{"formula": "Al5P4Sb", "sg": "Cm, no. 8", "xc": "PET-OMat-S (machine-learned potential)", "lowest optical phonon at the zone centre (negative if imaginary) [cm⁻¹]": 72.48}
{"formula": "Ga2Pt4HfY", "sg": "P-6m2, no. 187", "xc": "DFT (PBEsol)", "lowest optical phonon at the zone centre (negative if imaginary) [cm⁻¹]": 61.85}